{"formula": "a-HfO2 slab with 6.7 surface OH per nm²", "case": "reaction HfCl4 → HfCl3* + Cl* at a full inhibitor layer of (dimethylamino)trimethylsilane (bound by SiMe3(NMe2) + H* → SiC3H9* + C2H7N; 2.5 per nm²), cell footprint 1.19 nm²", "xc": "optB88-vdW//r²SCAN+rVV10", "remark": "not checked against measurements; a higher saddle may lie on the way; from a constrained structure, not a true saddle; one patch of a glass that a learned potential made", "saddle-point energy relative to the isolated reactants [eV]": -0.86, "E_a from the adsorbed state [eV]": 0.27, "TS energy on the inhibited surface relative to that on the uninhibited surface, each at its best site [eV]": 1.14}
{"formula": "hydroxylated monoclinic ZrO2(-111) with 4.5 bridging OH nm⁻²", "case": "reaction MoCl5 → MoCl4* + Cl*, cell footprint 1.33 nm²", "xc": "HSE06-D3(BJ)//r²SCAN+rVV10", "remark": "r2SCAN+rVV10 missed its lab check on barriers; an unconfirmed saddle; other bonds change too; the saddle may be that of another motion", "saddle-point energy relative to the isolated reactants [eV]": -3.42}
{"formula": "non-crystalline Si3N4 with 4.3 surface NH2 and 4.3 surface NH per square nanometer", "case": "reaction Ru(C6H6)(chd) → Ru(C6H6)* + chd (Ru(C6H6)(chd) = (benzene)(1,3-cyclohexadiene)ruthenium) at a full inhibitor layer of acetylacetone (enol) (bound by Hacac + NH2* → C5H7O2* + NH3; 3.4 per nm²), cell footprint 1.16 nm²", "xc": "HSE06-D3(BJ)//r²SCAN+rVV10", "remark": "not checked against measurements; a structure isn't fully relaxed; from a constrained structure, not a true saddle; its edge-sharing tetrahedra may be unusually reactive; one patch of a glass that a learned potential made; other bonds change too; the slab has a lower form", "saddle-point energy relative to the isolated reactants [eV]": 6.96, "E_a from the adsorbed state [eV]": 7.60, "TS energy on the inhibited surface relative to that on the uninhibited surface, each at its best site [eV]": 5.29}
{"formula": "a-Al2O3 slab with 7.2 surface OH per nm²", "case": "reaction O-H* + MoCl5 → O-MoCl4* + HCl at a full inhibitor layer of phenol (bound by phenol + OH* → C6H5O* + H2O; 3.6 per nm²), cell footprint 1.11 nm²", "xc": "rev-vdW-DF2//r²SCAN+rVV10", "remark": "not checked against measurements; from a constrained structure, not a true saddle; one patch of a glass that a learned potential made; the slab has a lower form", "saddle-point energy relative to the isolated reactants [eV]": 1.64, "E_a from the adsorbed state [eV]": 2.27, "TS energy on the inhibited surface relative to that on the uninhibited surface, each at its best site [eV]": 2.66}
{"formula": "bare copper(111)", "case": "reaction [C6H6N]* + TaCl5 → Cl* + [C6H6N]TaCl4 at a full inhibitor layer of aniline (bound by aniline → C6H6N* + ½ H2; 5.4 per nm²), less one molecule per cell,, cell footprint 1.48 nm²", "xc": "rev-vdW-DF2//r²SCAN+rVV10", "remark": "not checked against measurements; a higher saddle may lie on the way; a lower path may exist; an unconfirmed saddle", "saddle-point energy relative to the isolated reactants [eV]": 2.02, "E_a from the adsorbed state [eV]": 2.45}
{"formula": "vitreous AlN", "case": "reaction Al-N + NH3 → Al-NH2 + H-N of one molecule with one Al-N bond, at one 1.86 Å bond chosen for a low-lying TS, where the attacked Al has 4 N neighbors and the leaving N has 4 Al, at 86°, 107° and 162° to the bond", "xc": "r²SCAN+rVV10", "remark": "barely checked against measurements; a learned potential made the glass; other bonds change too; probably about 0.2 eV too low, to judge by coupled cluster on molecules; the search is unsure in glasses with a metal; the attacked bond doesn't fully break", "E_TS (vs. free gas + empty glass) [eV]": 0.01}
{"formula": "bare tungsten(110)", "case": "reaction SiH3(NiPr2) → SiH2(NiPr2)* + H* (SiH3(NiPr2) = (diisopropylamino)silane) at a full inhibitor layer of butanethiol (bound by BuSH → C4H9* + S* + ½ H2; 2.7 per nm²), cell footprint 1.48 nm²", "xc": "optB88-vdW//r²SCAN+rVV10", "remark": "not checked against measurements; a higher saddle may lie on the way; the inhibitors move aside, over an unknown barrier", "saddle-point energy relative to the isolated reactants [eV]": -1.33, "E_a from the adsorbed state [eV]": 0.11}
{"formula": "bare cubic TaN(100), distorted", "case": "reaction BuPO3H2 → O2P(OH)Bu* + H* (by O-H scission, on the surface's metal atoms; BuPO3H2 = butylphosphonic acid), 1.54 nm² cell", "xc": "r²SCAN+rVV10", "remark": "this method missed its lab check on barriers; a structure isn't fully relaxed; the ideal slab's distortion is peculiar to this cell", "saddle-point energy relative to the isolated reactants [eV]": -1.92}
{"formula": "a-SiO2 slab with 4.1 surface OH per nm²", "case": "reaction [C2H3O2]* + Ti(NMe2)4 → NMe2* + [C2H3O2]Ti(NMe2)3 (Ti(NMe2)4 = tetrakis(dimethylamido)titanium) at a full inhibitor layer of acetic acid (bound by AcOH + OH* → C2H3O2* + H2O; 3.4 per nm²), less one molecule per cell,, cell footprint 1.45 nm²", "xc": "r²SCAN+rVV10", "remark": "not checked against measurements; an unconfirmed saddle; one patch of a glass that a learned potential made; the slab has a lower form", "saddle-point energy relative to the isolated reactants [eV]": -0.11, "E_a from the adsorbed state [eV]": 0.70}
{"formula": "bare cobalt(0001)", "case": "reaction HfCl4 → HfCl3* + Cl* at a full inhibitor layer of 3-hexyne (bound by hexyne → C6H9* + ½ H2; 3.4 per nm²), less one molecule per cell,, cell footprint 1.47 nm²", "xc": "r²SCAN+rVV10", "remark": "not checked against measurements; the top may be a constrained point on the way into the layer", "saddle-point energy relative to the isolated reactants [eV]": -0.62, "TS energy on the inhibited surface relative to that on the uninhibited surface, each at its best site [eV]": 1.45}
{"formula": "Si28B6P4O75 model of BPSG with three B and two P for every 14 Si", "case": "reaction Si-O + HF → Si-F + H-O of one molecule with one Si-O bond, site selected as typical, Si–O distance 1.61 Å, first shell of 4 O for the attacked Si and 2 Si for the leaving O, Si–O–Si = 137°", "xc": "r²SCAN on r²SCAN+rVV10 geometries", "remark": "barely checked against measurements; the glass is a bond-switching model; probably about 0.2 eV too low, to judge by coupled cluster on molecules; the highest of 2 saddles", "E_TS (vs. free gas + empty glass) [eV]": 1.00, "ΔE‡ relative to the molecule's lowest minimum beside the bond [eV]": 1.15}
{"formula": "a-Ta2O5 slab with 4.7 surface OH per nm²", "case": "reaction O-H* + Ru(EtCp)2 → O-Ru(EtCp)* + EtCpH (Ru(EtCp)2 = bis(ethylcyclopentadienyl)ruthenium) at a full inhibitor layer of aniline (bound by aniline + OH* → C6H6N* + H2O; 3.9 per nm²), less one molecule per cell,, cell footprint 1.27 nm²", "xc": "optB88-vdW//r²SCAN+rVV10", "remark": "not checked against measurements; from a constrained structure, not a true saddle; one patch of a glass that a learned potential made; the slab has a lower form", "saddle-point energy relative to the isolated reactants [eV]": 0.07, "TS energy on the inhibited surface relative to that on the uninhibited surface, each at its best site [eV]": 0.23}
{"formula": "a-MoO3 surface (4.1 OH nm⁻²) representing the native oxide of molybdenum", "case": "reaction O-[C3H9Si]* + MoO2Cl2 → O-MoOCl2(O[C3H9Si])* at a full inhibitor layer of (dimethylamino)trimethylsilane (bound by SiMe3(NMe2) + H* → SiC3H9* + C2H7N; 2.7 per nm²), less one molecule per cell,, cell footprint 1.46 nm²", "xc": "HSE06-D3(BJ)//r²SCAN+rVV10", "remark": "not checked against measurements; from a constrained structure, not a true saddle; one patch of a glass that a learned potential made", "saddle-point energy relative to the isolated reactants [eV]": 1.51, "E_a from the adsorbed state [eV]": 2.51}
{"formula": "bare ruthenium(0001)", "case": "reaction Hf(NMe2)4 → Hf(NMe2)3* + NMe2* (Hf(NMe2)4 = tetrakis(dimethylamido)hafnium) at a full inhibitor layer of butylphosphonic acid (bound by BuPO3H2 → PC4H10O3* + ½ H2; 5.7 per nm²), less one molecule per cell,, cell footprint 1.57 nm²", "xc": "optB88-vdW//r²SCAN+rVV10", "remark": "not checked against measurements; a surface atom is drawn up, over an unknown barrier; from a constrained structure, not a true saddle; the reference layer relaxed to a lower form", "saddle-point energy relative to the isolated reactants [eV]": 5.58, "E_a from the adsorbed state [eV]": 6.43, "TS energy on the inhibited surface relative to that on the uninhibited surface, each at its best site [eV]": 8.14}
{"formula": "bare TiN(100)", "case": "reaction [C2H3O2]* + MoF6 → F* + [C2H3O2]MoF5* at a full inhibitor layer of acetic acid (bound by AcOH → C2H3O2* + ½ H2; 5.6 per nm²), 1.78 nm² cell", "xc": "r²SCAN+rVV10", "remark": "not checked against measurements; from a constrained structure, not a true saddle", "saddle-point energy relative to the isolated reactants [eV]": -1.25}
{"formula": "bare platinum(111)", "case": "reaction Hf(NMe2)4 → Hf(NMe2)3* + NMe2* (Hf(NMe2)4 = tetrakis(dimethylamido)hafnium) at a full inhibitor layer of butanethiol (bound by BuSH → C4H9S* + ½ H2; 5.4 per nm²), less one molecule per cell,, cell footprint 1.67 nm²", "xc": "rev-vdW-DF2//r²SCAN+rVV10", "remark": "not checked against measurements; a surface atom is drawn up, over an unknown barrier; an unconfirmed saddle; the inhibitors move aside, over an unknown barrier", "saddle-point energy relative to the isolated reactants [eV]": 2.24, "E_a from the adsorbed state [eV]": 2.93, "TS energy on the inhibited surface relative to that on the uninhibited surface, each at its best site [eV]": 4.80}
{"formula": "bare Mo(110)", "case": "reaction Mo(NMe2)4 → C8H23MoN4* + H* (by C-H scission; Mo(NMe2)4 = tetrakis(dimethylamido)molybdenum) at a full inhibitor layer of bis(dimethylamino)dimethylsilane (bound by SiMe2(NMe2)2 → SiC6H17N2* + ½ H2; 2.0 per nm²), 1.54 nm² cell", "xc": "rev-vdW-DF2//r²SCAN+rVV10", "remark": "not checked against measurements; the inhibitors move aside, over an unknown barrier", "saddle-point energy relative to the isolated reactants [eV]": 1.22, "TS energy on the inhibited surface relative to that on the uninhibited surface, each at its best site [eV]": 4.76}
{"formula": "hydrogenated amorphous silicon carbonitride (SiCN:H) with 39% H (modelled as Si36N22C28H54)", "case": "reaction Si-H + H2O → Si-OH + H2 of one molecule with one Si-H bond, at one 1.49 Å bond picked as typical, with the attacked Si bonded to 1 H and 3 C, and the leaving H to 1 Si", "xc": "r²SCAN on r²SCAN+rVV10 geometries", "remark": "barely checked against measurements; the glass is a bond-switching model; probably about 0.2 eV too low, to judge by coupled cluster on molecules", "E_TS (vs. free gas + empty glass) [eV]": 1.59, "ΔE‡ relative to the molecule's lowest minimum beside the bond [eV]": 1.76}
{"formula": "methylated silica glass (SiCOH) with three Si atoms per methyl group (simulation cell Si30C10O55H30)", "case": "reaction Si-CH3 + HCl → Si-Cl + CH4 of one molecule with one Si-CH3 bond, a single typical 1.83 Å bond between the attacked Si (bound to 3 O, 1 C) and the leaving C (bound to 3 H, 1 Si, angles to the bond 110°, 110°, 112°)", "xc": "r²SCAN+rVV10", "remark": "barely checked against measurements; the glass is a bond-switching model; probably about 0.2 eV too low, to judge by coupled cluster on molecules", "E_TS (vs. free gas + empty glass) [eV]": 1.72, "ΔE‡ relative to the molecule's lowest minimum beside the bond [eV]": 1.84}
{"formula": "hydrogenated amorphous SiCN with 21 atomic percent hydrogen (simulated as Si46N32C26H28)", "case": "reaction Si-N + NH3 → Si-NH2 + H-N of one molecule with one Si-N bond, lowest located in a site search for this bond type", "xc": "rev-vdW-DF2 on r²SCAN+rVV10 geometries", "remark": "barely checked against measurements; the glass is a bond-switching model; this glass's gap and easiest reactions may be those of defects; probably about 0.2 eV too low, to judge by coupled cluster on molecules; the molecule may have easier ways to react", "E_TS (vs. free gas + empty glass) [eV]": 0.06}